## GaF3(01-12) (5-fold-coordinated site), ligand transfer F* + AlCl3 → Cl* + AlFCl2, which hands Cl to a top Ga atom (originally bonded to 5 F), surface unit cell of 2.01 nm²
r²SCAN+rVV10 results
remark: the ligand ends on another atom
Cl···Ga distance in the product between the atoms meant to bond: 3.88 angstrom